Simulation summary

r2SCAN+rVV10 predicts that Ca$_{5}$GeAs$_{2}$ in Ama2 has a density of 3.28 g/cm3, a signed distance to the hull of all other phases (positive above) of 15 meV atom⁻¹, an atomization energy per atom of 3.78 eV per atom and a Fermi-level density of states of 0.04 per eV per atom.

r2SCAN predicts that C15 ZrV$_{2}$ in Fd$\bar{3}$m has a density of 6.28 g/cm3, a signed distance to the hull of all other phases (positive above) of 63 meV atom⁻¹, an atomization energy per atom of 4.95 eV per atom and a Fermi-level density of states of 1.42 per eV per atom. As measured, it has a density of 6.4 g/cm³.